With PBE+D4, we obtain for NaCl-type LaSb a density of states within about 0.2 eV of the Fermi level of 0.153 states/eV per atom, a mean Fermi velocity of 6.081 10⁵ m/s, a shear modulus (Hill average) of 32.11 GPa, a Young's modulus (Hill average) of 81.15 GPa, an elastic constant C11 of 146.9 GPa and an elastic constant C12 of 12.39 GPa.
With PBE, we obtain for GaIn<sub>2</sub>Sb<sub>3</sub> (#21) a density of 5.367 g/cm³, a mean distance to the nearest neighbour of 2.768 Å, a lattice constant a of 6.492 Å, a lattice constant b of 19.46 Å and a lattice constant c of 6.512 Å.
Calculations on Fe3Co6GeSi2 (P-3m1) with SCAN yield a density of states within about 0.4 eV of the Fermi level of 0.275 states/eV per atom, a spin polarisation near the Fermi level of 5.62 % and a largest spin moment on one atom of 3.078 μB.
Calculations on GaYN<sub>2</sub> (#8) with MACE-MPA-0 (machine-learned potential) yield a volume of 14.8 Å³/atom.
With LDA, we obtain for TaScO<sub>4</sub> (#119) (+3% uniaxial deformation along [100]) a hole mass (harmonic mean over directions) of 2.064 m_e.
With r²SCAN, we obtain for Na<sub>2</sub>GeO<sub>3</sub> (#36) (at a pressure of 10 GPa) a longest distance from Ge to its first shell of neighbours of 1.815 Å and a change in volume of -11.77 %.
Calculations on BaPbZr2O6 (I4mm) with revTPSS yield a calculated smallest direct gap of 3.458 eV.
With rigid-ion Morse (force field), we obtain for SnZnO<sub>3</sub> (#161) (+0.75% uniaxial deformation along [0001]) a volume of 11.1 Å³/atom.
Calculations on W<sub>2</sub>Ta<sub>2</sub>ZrHf (#51) with PBEsol yield a formation energy of -0.07 eV/atom.
Calculations on Ga<sub>5</sub>As<sub>4</sub>Sb (#119) with r²SCAN yield a mean electron effective mass of 0.04 m_e.
With PBE, we obtain for GaScO<sub>3</sub> (#155) a volume of 11.0 Å³/atom.
Calculations on In5Al2NAs6 (Imm2) with PBEsol yield a formation energy of -0.16 eV/atom.